Task: estimate the PBEsol result for a neutral magnesium vacancy (V_Mg) (11-fold site) in Mg₅RhAg in #123 (pure-element reservoirs, 28-atom supercell).
Answer: energy of formation 0.6 eV